DFT results

formula & space group & system & method & remark & result \\
\hline
Mg₈S₆SeTe & Cm, no. 8 & - & SevenNet-l3i5+D3(BJ) (machine-learned potential) & - & elastic Debye temperature 290.6 K \\
HfTaC₂(110) surface & P4/mmm, no. 123 & thickness t = 6.8 Å & BLYP & doubtful: it includes the strain energy of another functional's geometry & surface energy 1.17 J/m² \\
Ga₄AlSb₅(112̄0) surface & R3m, no. 160 & thickness t = 4.3 Å & DFT-PBE & - & ionization potential 4.71 eV \\
GaAlN2 & P3m1 & neutral N vacancy (site 6 of 6), 48-atom cell, from the pure elements & PET-OMat-S (machine-learned potential) & - & formation energy 3.09 eV \\
CoNiGeSi & Pmc2₁, no. 26 & - & MACE-MPA-0 (machine-learned potential) & - & formation energy -0.38 eV per atom \\
PbSO3 & P21/m & (010) surface, 8.0 Å film & r2SCAN+rVV10 & - & electron affinity 3.34 eV \\
ZrTiGe₂Si₂ & C2, no. 5 & - & DFT-PBEsol & - & shortest distance between two atoms 2.608 Å \\
Al₂Cu(001) surface & P2/m, no. 10 & thickness t = 19.7 Å & PET-OMat-S (machine-learned potential) & - & surface energy 0.92 J/m² \\
Cu2Sb-type MnAlGe(001) surface & - & thickness t = 17.5 Å & DFT-PBEsol & - & net magnetic moment 0.68 μB per atom \\
ZnPbNP(112̄0) surface & P3m1, no. 156 & thickness t = 3.8 Å & rVV10 & - & electron affinity 4.99 eV \\
Th₈Cd₃Cu & P422, no. 89 & Au_Cd defect (site 3 of 3), 1 of 6 replaced & DFT-PBEsol & - & substitution energy -1.08 eV \\
B1 PbSe(110) surface & - & thickness t = 17.4 Å & DFT (LDA) & - & mean distance to the nearest neighbour 2.880 Å; distance between the film's outermost nuclei 14.86 Å; shortest distance between two atoms 2.844 Å \\
PtNiSi2 & Pmc21 & - & DFT (LDA) & - & formation energy -0.67 eV per atom \\
α-cristobalite SiO₂ & P4₁2₁2, no. 92 & neutral Hᵢ defect, 24-atom host supercell, Si-rich regime & PET-OMat-S (machine-learned potential) & - & formation energy 2.44 eV \\
ScPb₂TaO₆ & Amm2, no. 38 & Cu_Pb defect, 1 of 8 replaced & DFT-PBE & - & net spin moment of the cell 1 μB; largest spin moment on one atom 0.615 μB \\
Ca3H2I4 & I4/mmm & (100) surface, 8.9 Å film & DFT-PBEsol & - & ionization potential 6.23 eV \\